Simulation summary

r2SCAN on HSE06 geometries gives the F_O–F_O complex in orthorhombic HfO2 (hafnia) in Pca21 (charge -1, spin 1/2, on the O site with 3 Hf at a mean 2.10 Å and the O site with 4 Hf at a mean 2.18 Å, about C1 symmetry, nucleus: O with 3 Hf at 2.02 to 2.18 Å, 2.18 Å from the atom with the most spin) (remark: this charge is never the stable one; the electron may be partly the host's own) an eQV_zz/h at the ¹⁷O nucleus of 1.76 MHz and a N↑ − N↓ in the atom's Voronoi cell of 0.050 electrons.